First-principles data

vdW-DF-C09 predicts that Ni₃Pd₂Cu (P-3m1) (3 GPa) has a calculated E_gap of 0.0 eV. MACE-MPA-0 (machine-learned potential) predicts that Al8As7Sb (I-42m) has an incompressibility of 78 GPa. PET-OMAD-S (machine-learned potential) gives SrTiIrGa (F-43m) a volume per atom of 18 Å^3/atom. vdW-DF-C09 gives SnGeBi₄Te₈ (Cm) (uniaxial strain ε = +3% along [010]) (remark: doubtful: the gap is so narrow that the bands may be crossed or inverted) a calculated E_gap of 0.1 eV. DFT-PBEsol gives LaHfNbO₆ (P312) (remark: without LO-TO splitting) a highest-frequency Γ mode without LO–TO splitting of 709 cm^-1. DFT-r2SCAN predicts that Ta₂In₂C (R-3m) has a formation energy per atom of -0.4 eV atom⁻¹. DFT-PBEsol predicts that Zr8SiC3 (R-3m) has a density of states within about 0.4 eV of the Fermi energy of 0.562 states/eV per atom. PBEsol+DMFT gives MnCoGe (Pnma) (+2.25% shear strain between [100] and [001]) a maximum long-time d-shell magnetic moment in the paramagnetic phase of 3.000 Bohr magnetons and a maximum instantaneous local moment of a d shell of 3.275 Bohr magnetons.